Calculated properties

[r²SCAN with HSE06 band edges] ordered Mg₀.₅Zn₀.₅O (Pmc2₁, No. 26), aluminum replacing zinc (Al_Zn), ordered phase of the alloy, optimal growth conditions for incorporation, chemical potentials of -3.57 eV (Al) and 0 eV (Zn) relative to their elemental references (remark: the host itself is unstable; the chemical potentials are unsure; not checked against measurements): charge-state +1 formation energy (E_F at the VB maximum) = -2.85 eV, midgap formation energy = -0.91 eV
[r²SCAN-D4//ωB97X-D3(BJ)] gas-phase dissociative electron attachment e⁻ + FeCpEt(CO)2 → FeEt(CO)2⁻ (rearranged) + Cp (remark: not checked against measurements; the double hybrid and the other functionals disagree): thermodynamic energy threshold E_thr at 0 K = 2.09 eV
[PBEsol on HSE06 geometries] m-ZrO₂, fluorine interstitial defect adjacent to niobium replacing zirconium (Fᵢ–Nb_Zr), charge -1, spin 1/2, about C1 symmetry, nucleus: O with 1 Nb at 1.99 Å and 2 Zr at 2.07 to 2.08 Å, 1.99 Å from the atom with the most spin: ¹⁷O Fermi contact term = 3.86 MHz, ¹⁷O dipolar hyperfine coupling T (A∥ = a_iso + 2T) = -3.62 MHz, e²qQ/h for ¹⁷O = 2.07 MHz, Voronoi spin population of the atom = 0.035 electrons
[HSE06 hybrid DFT] diamond cubic Si, substitutional antimony impurity adjacent to a substitutional gold impurity (Sb_Si–Au_Si), charge 0, spin 1, about C3v symmetry, nucleus: Au with 3 Si at 2.39 to 2.40 Å and 1 Sb at 2.62 Å, part of the defect and with the most spin (remark: transition-metal guests' couplings missed their lab check; the ground state is unsure; the orbital term is left out, and may be large): ¹⁹⁷Au hyperfine A-tensor eigenvalue closest to zero = -36.3 MHz, principal component of the ¹⁹⁷Au HFC tensor with the middle absolute value = -36.3 MHz, largest-magnitude principal value of the ¹⁹⁷Au hyperfine tensor = -69.2 MHz, ¹⁹⁷Au isotropic hyperfine constant, core-polarization contribution = -3.60 MHz
[RPBE] a regular Si-N bond near the interface of nitrided SiO2 on the polar faces of 4H-SiC, 1.2 Å into the 4H-SiC from interface 2, the C face, (000-1), of 4H-SiC against nitrided SiO2, total charge 0, reaction: Si-N + H2 → Si-H + H-N (remark: one path at one site in one model; not checked against measurements): forward reaction barrier = 1.76 eV, E_TS − E_FS = 0.59 eV, ΔE_rxn = 1.17 eV
[DD-r²SCAN] cubic GaAs, fluorine replacing arsenic (F_As), M_tot = 1 μ_B at q = +1, M_tot = 0 μ_B at q = 0 (remark: one charge is never the lowest (negative U); it has rearranged away from the named sites; one vibration describes it poorly; such barriers missed their lab check, and real ones can be far lower): classical electron trapping barrier from configuration-coordinate potential energy curves, defect charge +1 before capture = 0.06 eV, classical activation energy for hole capture at charge 0, from the CC diagram = 0.11 eV
[r²SCAN on r²SCAN+rVV10 geometries] W(110), with half a layer of O in threefold hollows (2×1), surface W atom (bonded to 2 O and 10 W, and to N of the adsorbate; 1.1 Å below the adsorbate-free surface's top heavy atom) beside the adsorbed product of the step SiMe3(NMe2) → SiMe3* + NMe2*, coverage 0.88 per nm² (remark: the product may have lower forms): Bader effective charge of tungsten in the ground state = 0.87 e, Bader charge of W with the core hole (hole charge included) = 0.31 e
[r²SCAN on r²SCAN+rVV10 geometries] 2H-MoTe₂ (space group P63/mmc) with V replacing 4.17% of the Mo atoms (5.4×10²⁰ cm⁻³), layered bulk, periodic dopants (q = 0), undoped r2SCAN+rVV10 cell, w/o SOC (remark: not checked against measurements; the sampled k-points may miss some valleys): depth of the Fermi level below the VBM = 0.106 eV, E_CBM − E_F = 0.955 eV
[rev-vdW-DF2] hydroxylated α-Al₂O₃(0001) with a bridging OH density of 15.3 nm⁻², band of the symmetric Si-Cl stretch of Cl bonded to Si (mixed with the motion of the slab's own bonds; one mode per cell) at the reacting site after the step O-H* + SiCl4 → O-SiCl3* + HCl, cell covering 1.4 square nanometres (remark: such values missed their lab check in r2SCAN+rVV10; the product may have lower forms; less sure, as it couples to atoms that were held): harmonic frequency = 423 cm^-1
[harmonic transition-state theory on r²SCAN+rVV10//rev-vdW-DF2] the reaction RuO4* → RuO3* + O* on Al/Ru-terminated RuAl(110) (remark: the same calculation in rev-vdW-DF2 missed its lab check on barriers; the energy of spin polarization is rev-vdW-DF2's; it probably has a faster way to split; the slab's lower magnetic state isn't used; further bonds break past the saddle): log10(k_1/s⁻¹), forward step, T = 200 °C = 9.9, log10(k_1/s⁻¹), forward step, T = 300 °C = 10.6, log10(k_1/s⁻¹), forward step, T = 400 °C = 11.0, lg(k_rev/s⁻¹) at 300 °C, site-normalised, unit coverages = 8.5, log₁₀ of the surface reaction probability per collision from the gas phase at 300 °C = 0.0
[HISS] cubic Y₂O₃ (Ia3̄, No. 206), yttrium vacancy (V_Y), Y sublattice position coordinated by 6 O atoms, mean separation 2.28 Å, total spin magnetization 2 μB (charge state +1), 1 μB (charge state 0) (remark: the carrier changes its orbital on the way; the host also self-traps holes; from an extrapolated curve; such barriers missed their lab check, and real ones can be far lower): classical activation energy for hole capture at charge 0, from the CC diagram = 0.00 eV
[r2SCAN meta-GGA] 4H-SiC (P63mc) with a substitutional Be concentration of 1.3×10²¹/cm³ (2.78% of C lattice sites), periodic array of neutral dopants, site beside 4 Si (quasi-cubic), at the undoped r2SCAN lattice, site symmetry 3m (remark: not checked against measurements; another form is close in energy, and other methods may prefer it): mean radius R_1 of the first coordination shell of Be = 2.034 angstrom, d_min(Be–NN) = 1.984 angstrom, longest bond distance from Be to its first coordination shell = 2.051 angstrom, displacement of the Be atom from its ideal lattice site = 0.06 angstrom, net magnetisation per impurity atom = 2 Bohr magnetons, average first-shell distance around the replaced atom in the undoped lattice = 1.887 angstrom